Calculated properties

Formula; Symmetry; System; Method; Remark; Result
MoP; P3m1; Sb substitutional on P, 1-in-18 replacement; LDA; -; density of states within about 0.4 eV of the Fermi level 0.392 states/eV per atom
Ba3P; P-31m; -; PBEsol; -; density of states within about 0.4 eV of the Fermi level 1.368 states/eV per atom
Ta2Si; I4/mcm; neutral H interstitial, 24-atom cell; LDA; -; density of states within about 0.4 eV of the Fermi level 0.564 states/eV per atom
HfTaC2; P-6m2; -; LAK; -; density of states within about 0.4 eV of the Fermi level 0.262 states/eV per atom
Co4SrBa3O12; Pm; Fe substitutional on Co (site 1 of 4), with 25% iron; r2SCAN; -; "density of states within about 0.4 eV of the Fermi level 0.264 states/eV per atom; spin polarisation near the Fermi level -85.16 %; net spin moment of the cell 5 μB; largest spin moment on one atom 2.131 μB"
Ag2NiPt6Fe3; C2/m; -; WC; -; "density of states within about 0.4 eV of the Fermi level 0.847 states/eV per atom; spin polarisation near the Fermi level -53.62 %; largest spin moment on one atom 3.299 μB"
MoTiS3Te; P3m1; Sb substituting for S (site 1 of 3), 8.33% Sb; LDA; -; "density of states within about 0.4 eV of the Fermi level 0.644 states/eV per atom; net spin moment of the cell 0.001 μB; largest spin moment on one atom 0.000 μB"
Sn2CuAuNi4; R-3m; -; r2SCAN+SOC; -; density of states within about 0.4 eV of the Fermi level 0.521 states/eV per atom
CuAg5Ge2; Pmm2; -; r2SCAN; -; density of states within about 0.4 eV of the Fermi level 0.256 states/eV per atom
Al5GaPAs5; P3m1; -; PBE; -; density of states within about 0.4 eV of the Fermi level 0.304 states/eV per atom
B20 AlPt; P213; neutral Al vacancy, 32-atom cell; r2SCAN; doubtful; density of states within about 0.4 eV of the Fermi level 0.316 states/eV per atom
Nb4C3N; Fmm2; neutral C vacancy (site 2 of 2), 24-atom cell; SCAN; -; density of states within about 0.4 eV of the Fermi level 0.571 states/eV per atom
TiCu4P2As2; P4/mmm; neutral As-on-Ti antisite, 36-atom supercell; PBE; -; density of states within about 0.4 eV of the Fermi level 0.538 states/eV per atom
ordered Sn0.75Ge0.25Se2; C2/m; neutral Sn monovacancy (site 1 of 2), 24-atom supercell; LDA; -; density of states within about 0.4 eV of the Fermi level 0.279 states/eV per atom
MoN; P63/mmc; P substitutional on N, 1-in-16 replacement; r2SCAN; -; density of states within about 0.4 eV of the Fermi level 0.409 states/eV per atom
Nb5TaAs6; P-6m2; -; WC; -; density of states within about 0.4 eV of the Fermi level 0.308 states/eV per atom